Calculated properties

| Formula | Space group | System | Method | Calculated smallest direct gap [eV] |
|---|---|---|---|---|
| ScAlO₃ | P2₁/m | (100) biaxial strain, ε_∥ = +3%, ε_⊥ = 0 | HSE06 | 6.540 |